Simulation summary

[rev-vdW-DF2] reaction Co(Me-amd)* + H* → Co* + HMe-amd* on Co/Si-terminated CoSi(100), HMe-amd: N,N'-dimethylacetamidine, Me-amd: N,N'-dimethylacetamidinate (remark: the saddle is only one stage's, and another may be higher; DFT didn't follow the whole path): TS Co···N distance (bond cleavage) = 2.03 Å, nitrogen-hydrogen distance in the activated complex (bond being formed) = 1.55 Å, magnitude of the TS imaginary frequency with the slab atoms held fixed = 1186 cm⁻¹, total net Bader charge of the adsorbed species in the TS geometry = -0.40 e, ΔZPE‡ (forward) = -0.10 eV